Simulation summary

Calculations on V_As near the Al2O3/InAs(001) interface (In-terminated InAs) (interface 1, upper (001) surface of InAs, cation-terminated, adjoining Al2O3: site 5.1 Å within InAs, bonded to 4 In) with hybrid DFT (HSE06) (remark: one site in one model; shallow levels aren't counted) yield a lowest-energy charge state over the entire InAs bandgap of 1 e.
Calculations on As_In defect near the interface between HfO2 and In-terminated InAs(001) (3.5 Å into the InAs from interface 2, the lower cation-terminated (001) face of InAs against HfO2, at a site bonded to 4 As) with hybrid DFT (HSE06) (remark: one site in one model; shallow levels aren't counted) yield a lowest-energy charge state over the entire InAs bandgap of 2 e.